| Crystal | System | Method | Remark | C_Q(¹⁷O) [MHz] |
|---|---|---|---|---|
| glassy InGaZnO4 | O atom (bonded to 3 In; 2.90 Å from the defect) at interstitial H (charge +1; as a hydroxyl; nearest metals In at 2.4 Å, In at 2.6 Å, Ga at 2.9 Å, In at 3.0 Å and Ga at 3.1 Å) | HSE06 on r²SCAN geometries | such values missed their lab check; a learned potential made the glass | 5.39 |